Simulation summary

When polar orthorhombic (Pca21) Hf0.5Zr0.5O2 with Sc on 12.5% of the cation sites and Mo on 6.25% of the cation sites (zero external stress, one Hf13Zr13Sc4Mo2O64 SQS supercell, one domain, index 1 for the long axis and 3 for the polar axis, pointing along P relative to fluorite) is calculated with HSE06 (remark: not checked against measurements), the 33 component of the piezoelectric stress tensor e is -2.04 C m⁻², the 31 component of the piezoelectric stress tensor e is -3.34 C m⁻², the 32 component of the piezoelectric stress tensor e is -2.13 C m⁻², the 15 component of the piezoelectric stress tensor e is -0.58 C m⁻² and the 24 component of the piezoelectric stress tensor e is 0.38 C m⁻².